Simulation summary

[r2SCAN+rVV10] α-cristobalite SiO2(101) slab bearing 4.9 single silanols (≡Si-OH) per square nanometer of surface, band of the Si-O stretch of OH bonded to Si (mixed with the bend of OH bonded to Si; motion of the slab's own bonds; one mode per cell) at the reacting site after the step O-MoOCl3* + H2S → O-MoOCl2(SH)* + HCl (earlier: MoOCl4 binds at O-H and loses Cl as HCl), 1.6 nm² per periodic cell (remark: the product may have lower forms): mean length of the stretching bonds = 1.631 Å, Cartesian force constant between the bond's two atoms (along the bond) = 26.0 eV/Å², share of the named motion in the band = 53 %